{"formula": "ZrMo2Se4Te2", "sg": "Cm, no. 8", "case": "(010) in-plane biaxial strain of +3%, no out-of-plane cell relaxation", "xc": "LDA", "average DOS within approximately ±0.2 eV of the Fermi level [states/eV per atom]": 0.508}
{"formula": "Zr2TiGa3", "sg": "P4/mmm, no. 123", "xc": "HSE12s", "average DOS within approximately ±0.2 eV of the Fermi level [states/eV per atom]": 0.675}
{"formula": "Sn3C2", "sg": "I-4m2, no. 119", "xc": "HSE06", "remark": "doubtful", "average DOS within approximately ±0.2 eV of the Fermi level [states/eV per atom]": 0.211}
{"formula": "B2 VRu", "xc": "r²SCAN", "average DOS within approximately ±0.2 eV of the Fermi level [states/eV per atom]": 1.559, "mean Fermi velocity ⟨v_F⟩ [10⁵ m/s]": 3.192}
{"formula": "La4Se3", "sg": "R-3m, no. 166", "xc": "vdW-DF", "average DOS within approximately ±0.2 eV of the Fermi level [states/eV per atom]": 1.186}
{"formula": "AgSnBi2Te4", "sg": "P2/m, no. 10", "case": "at a pressure of 8 GPa", "xc": "LDA", "average DOS within approximately ±0.2 eV of the Fermi level [states/eV per atom]": 0.389}
{"formula": "IrAgCu2Al4", "sg": "P3m1, no. 156", "case": "uniaxial [0001] strain of +1.6%", "xc": "PBEsol", "average DOS within approximately ±0.2 eV of the Fermi level [states/eV per atom]": 0.234, "energy difference ΔE with respect to the unstrained lattice [meV per atom]": 2.630, "σ (uniaxial, tension positive) [GPa]": 3.265}
{"formula": "NiCu3Ru5", "sg": "Imm2", "case": "-0.5% biaxial strain in the (001) plane", "xc": "r²SCAN", "average DOS within approximately ±0.2 eV of the Fermi level [states/eV per atom]": 0.925, "energy difference ΔE with respect to the unstrained lattice [meV per atom]": 0.882, "average in-plane normal stress (+ tensile, − compressive) [GPa]": -2.258}